Calculated properties

crystal & space group & case & functional & remark & result \\
\hline
unterminated a-InGaZnO4 slab & - & etch step *ZnF + HF(g) → *ZnF-F + H (on 1 O) (HF splitting its H-F bond; once the site has reacted with 1 HF), at a site with one Zn that starts bonded to F at 1.96, O at 1.96, O at 1.98 and O at 2.04 Å, 1.16 nm² cell & r2SCAN+rVV10 & not checked against measurements; no saddle was found; one patch of a glass that a learned potential made; the barrier from the intact adsorbed state is unknown; the reference surface relaxed to a lower form & activation barrier (from the start of the path) 0.00 eV \\
Mo & Im-3m, no. 229 & cleavage fracture along a (100) sheet of H_i defects, 20.14 H per nm² or 2 per primitive cell of the plane, neutral cell, cut between atomic planes 1.58 Å apart & r2SCAN+rVV10 on r2SCAN geometries & may depend on the slab's thickness; r2SCAN probably overstates the clean faces' magnetism & change in the relaxed work of separation per H atom (its segregation energy from the crystal to the new surface, negative if it embrittles) -0.98 eV; relative change in the relaxed work of separation (from the pure crystal's) -41.4 % \\
the aqueous oxidation of the Si-Sb bond of SiH2(OH)-SbH2 (a cluster model of antimony-doped silicon) by HO2⁻ & - & 3 further explicit waters, etchant at 1 mol/L, multistep oxidation & PBE0-D3(BJ)/SMD//B3LYP-D4 & this method missed its lab check & Gibbs energy of the reactant complex relative to the separated reactants (25 °C) -14.8 kJ/mol; Gibbs energy of the first transition state relative to the separated reactants (Si-O forms, 25 °C) 25.4 kJ/mol; Gibbs energy of the intermediate relative to the separated reactants (adduct, 25 °C) -6.3 kJ/mol; Gibbs energy of the second transition state relative to the separated reactants (Sb-O forms, Si-Sb breaks and O-O breaks, 25 °C) 13.0 kJ/mol; Gibbs energy of the product complex relative to the separated reactants (25 °C) -402.0 kJ/mol \\
surface reaction IrO(ads) → Ir(ads) + O(ads) on Ir(211) & - & - & optB88-vdW//rev-vdW-DF2 & the same calculation in rev-vdW-DF2 missed its lab check; the barrier may be too low, as DFT didn't follow the whole path & activation barrier from the adsorbed reactant 1.09 eV \\
rhombohedral LaAlO3 & R-3c & Sn on Al's site, with the pure elements as reservoirs & HSE06 & not checked against measurements & formation energy with Fermi level in mid gap 5.00 eV; most stable charge with Fermi level in mid gap 1 e; formation energy with Fermi level at valence band top (charge +1) 2.29 eV \\
amorphous In-Zn oxide (In:Zn = 1:1) & - & O atom (bonded to 3 In and 1 Zn; 3.03 Å from the defect) at an O vacancy holding one H (charge +1; as H on metal; the missing O was bonded to 1 In and 3 Zn; nearest metals Zn at 1.9 Å, Zn at 2.0 Å, Zn at 2.1 Å, Zn at 2.7 Å and In at 3.0 Å) & r2SCAN & not checked against measurements; a learned potential made the glass; includes a lasting rearrangement of the glass; without the cell's charged background, about 0.2 eV higher per unit of positive charge; with the core hole its sign may differ & initial-state O 1s binding-energy shift (relative to its element's mean in the defect-free film) -0.20 eV; initial-state O 1s binding-energy shift (relative to the same atom without the defect) -0.08 eV \\
Ag & Fm-3m & jump of one solute Co atom into a neighboring Ag vacancy, 2.9 Å jump with fractional vector 0, 0.5, 0.5 & r2SCAN + a wind-force scattering model & this method missed its lab check; rough, as its electronic state may switch along the path; the functionals differ widely & electron-wind coefficient K, the wind's effective charge times the resistivity (negative if pushed along the electron flow) (current along the jump) -117 μΩ cm \\
second transition state in the aqueous cleavage of the Si-C bond of SiF3-CH3 (a cluster model of a low-k organosilicate) by HF & - & 1 further explicit water, etchant at 1 mol/L, associative path; at this point: Si-O forms, Si-C breaks and H transfer & ωB97M-V/SMD//B3LYP-D4 & - & Si-C Wiberg bond order (bond to the leaving group) 0.48; intrinsic atomic orbital charge on the central Si 2.03 e; intrinsic atomic orbital charge on the leaving C -0.90 e \\
AlRh & Pm-3m, no. 221 & freestanding nanowire (growth direction [111], diameter 1.55 nm), 74 atoms per repeat, as Al37Rh37 & PBEsol on rescaled r2SCAN geometries & not checked against measurements & excess energy over the bulk crystal (0 K) 0.495 eV/atom; excess energy per nominal surface area (0 K) 2.34 J/m² \\
B + B system (two neutral atoms in free space) & - & lowest electronic state found & scalar-relativistic r2SCAN & - & highest occupied orbital energy (1.2 Å apart) -6.31 eV; highest occupied orbital energy (1.3 Å apart) -6.33 eV \\
SOCl2 adsorbed on bare Co(0001) & - & coverage 1.19 per nm², reacted: split into S (on Co), O (on Co) and 2 × Cl (on Co), 1 S-O and 2 S-Cl bonds opened & r2SCAN+rVV10 & - & net Bader charge on the adsorbate's original atoms -2.73 e; work function change on adsorption 0.24 eV; magnitude of the adsorbate's Hirshfeld spin moment 0.58 μB \\
alpha-Al2O3 & R-3c & interstitial F, charge -1 & r2SCAN & - & on-site force constant of F (softest direction) 14.8 eV/Å²; on-site force constant of F (intermediate direction) 14.8 eV/Å²; on-site force constant of F (stiffest direction) 29.4 eV/Å² \\